Compound & System & Method & Remark & Result \\
\hline
a-Si₃N₄ with 4.3 NH₂/nm² and 4.3 NH/nm² & tetrakis(dimethylamido)hafnium adsorbed on a full inhibitor layer of acetic acid (bound by AcOH + NH2* → C2H3O2* + NH3; 4.3 per nm²), less one molecule per cell,, A = 1.16 nm² per cell & transition-state theory on ωB97M-V//r2SCAN+rVV10 & not checked against measurements; one patch of a glass that a learned potential made; the slab has a lower form; with estimated vibrations & Arrhenius activation energy of molecular desorption (250 °C) 1.21 eV; log10 of the rate constant of molecular desorption in s⁻¹ (150 °C) 7.4; log10 of the rate constant of molecular desorption in s⁻¹ (250 °C) 10.2; log10 of the rate constant of molecular desorption in s⁻¹ (350 °C) 12.1 \\
methylated amorphous SiO2 (a model of SiOCH), with 2.8 Si-CH3 and 1.4 OH per nm² & AlCl3 adsorbed, 1.45 nm² cell & transition-state theory on rev-vdW-DF2//r2SCAN+rVV10 & not checked against measurements; one patch of a glass that a learned potential made; the slab may have a lower form & Arrhenius activation energy of molecular desorption (250 °C) 1.12 eV; log10 of the rate constant of molecular desorption in s⁻¹ (150 °C) 3.6; log10 of the rate constant of molecular desorption in s⁻¹ (250 °C) 6.2; log10 of the rate constant of molecular desorption in s⁻¹ (350 °C) 7.9; log10 of the rate constant of molecular desorption in s⁻¹ (450 °C) 9.1 \\
bare Ru(0001) slab & HCOOH adsorbed, A = 1.01 nm² per cell & transition-state theory on r2SCAN+rVV10 & - & Arrhenius activation energy of molecular desorption (250 °C) 0.94 eV; log10 of the prefactor of molecular desorption in s⁻¹ (250 °C) 16.7; log10 of the rate constant of molecular desorption in s⁻¹ (150 °C) 5.4; log10 of the rate constant of molecular desorption in s⁻¹ (250 °C) 7.6; log10 of the rate constant of molecular desorption in s⁻¹ (350 °C) 9.0; log10 of the rate constant of molecular desorption in s⁻¹ (450 °C) 10.0 \\
bare W(110) & MoF6 adsorbed on a full inhibitor layer of pyridine (bound by pyridine → C5H4N* + ½ H2; 4.7 per nm²), 1.48 nm² cell & transition-state theory on r2SCAN+rVV10 & not checked against measurements; each molecule is taken to wait as the bound ion; the adsorbed precursor is ionized, so this holds only at about one per cell; with estimated vibrations & Arrhenius activation energy of molecular desorption (400 °C) 2.02 eV; log10 of the prefactor of molecular desorption in s⁻¹ (400 °C) 15.3; log10 of the rate constant of molecular desorption in s⁻¹ (250 °C) -4.2; log10 of the rate constant of molecular desorption in s⁻¹ (400 °C) 0.2; log10 of the rate constant of molecular desorption in s⁻¹ (550 °C) 2.9 \\
non-crystalline Al₂O₃ with 7.2 surface OH groups per square nanometer & MoO2Cl2 adsorbed on a full inhibitor layer of CF3COOH (bound by CF3COOH + OH* → C2O2F3* + H2O; 3.6 per nm²), less one molecule per cell,, A = 1.11 nm² per cell & transition-state theory on HSE06-D3(BJ)//r2SCAN+rVV10 & not checked against measurements; one patch of a glass that a learned potential made; the slab has a lower form; with estimated vibrations & Arrhenius activation energy of molecular desorption (400 °C) 1.18 eV; log10 of the rate constant of molecular desorption in s⁻¹ (250 °C) 7.1; log10 of the rate constant of molecular desorption in s⁻¹ (400 °C) 9.7; log10 of the rate constant of molecular desorption in s⁻¹ (550 °C) 11.3 \\
amorphous HfO2 with 6.7 OH per nm² & MoO2Cl2 adsorbed on a full inhibitor layer of (dimethylamino)trimethylsilane (bound by SiMe3(NMe2) + H* → SiC3H9* + C2H7N; 2.5 per nm²), 1.19 nm² cell & transition-state theory on optB88-vdW//r2SCAN+rVV10 & not checked against measurements; one patch of a glass that a learned potential made; with estimated vibrations & Arrhenius activation energy of molecular desorption (400 °C) 1.04 eV; log10 of the rate constant of molecular desorption in s⁻¹ (250 °C) 7.7; log10 of the rate constant of molecular desorption in s⁻¹ (400 °C) 10.0; log10 of the rate constant of molecular desorption in s⁻¹ (550 °C) 11.4 \\
Cu2O(100) with 5.6 bridging OH per nm² (a model of copper's native oxide) & H2O adsorbed on a full inhibitor layer of bis(dimethylamino)dimethylsilane (bound by SiMe2(NMe2)2 + H* → SiC4H12N* + C2H7N; 1.4 per nm²), 1.43 nm² cell & transition-state theory on r2SCAN+rVV10 & this method missed its lab check on layers' densities and losses & Arrhenius activation energy of molecular desorption (250 °C) 0.58 eV; log10 of the prefactor of molecular desorption in s⁻¹ (250 °C) 16.1; log10 of the rate constant of molecular desorption in s⁻¹ (150 °C) 9.1; log10 of the rate constant of molecular desorption in s⁻¹ (250 °C) 10.5; log10 of the rate constant of molecular desorption in s⁻¹ (350 °C) 11.3; log10 of the rate constant of molecular desorption in s⁻¹ (450 °C) 12.0 \\